DFT results

formula & case & method & remark & optical effective mass of the electrons [m_e] & unscreened plasma energy [eV] \\
\hline
Si-doped InSb (F-43m, 9.0×10²⁰ cm⁻³, 6.25% of In sites substituted) & neutral dopants in a periodic supercell, lattice constants fixed at the undoped r2SCAN+rVV10 values, without SOC & r²SCAN & the same calculation in HSE06 missed its lab check; the sampled k-points may miss some valleys & 0.209 & 2.44 \\
S-doped InSb (F-43m, 2.3×10²⁰ cm⁻³, 1.56% of Sb sites substituted) & neutral dopants in a periodic supercell, lattice constants fixed at the undoped r2SCAN+rVV10 values, without SOC & r²SCAN & the same calculation in HSE06 missed its lab check; the band is ill-defined at some k-points; the sampled k-points may miss some valleys & 0.162 & 1.38 \\
MgZnO2 (Pmc21) with Sb on 6.25% of the Mg sites (1.3×10²¹ cm⁻³) & ordered alloy, periodic array of neutral dopants, at the undoped r2SCAN lattice, site symmetry m, no spin-orbit coupling & LAK on r2SCAN geometries & the same calculation in HSE06 missed its lab check; another form is close in energy, and other methods may prefer it; the mass is rough, as the band is strongly mixed & 0.688 & 1.63 \\
selenium-doped cubic BN (space group F-43m), 6.25% N-site substitution, 5.3×10²¹ cm⁻³ & regularly spaced neutral dopants, constrained to the pristine r2SCAN cell, no SO coupling & LAK on r2SCAN geometries & the same calculation in HSE06 missed its lab check & 0.487 & 3.88 \\
silicon-doped cubic BN (space group F-43m), 6.25% B-site substitution, 5.3×10²¹ cm⁻³ & regularly spaced neutral dopants, constrained to the pristine r2SCAN cell, no SO coupling & TASK on r2SCAN geometries & the same calculation in HSE06 missed its lab check & 0.439 & 4.09 \\
sulfur-doped cubic BN (space group F-43m), 6.25% N-site substitution, 5.3×10²¹ cm⁻³ & regularly spaced neutral dopants, constrained to the pristine r2SCAN cell, no SO coupling & r²SCAN & the same calculation in HSE06 missed its lab check & 0.512 & 3.78 \\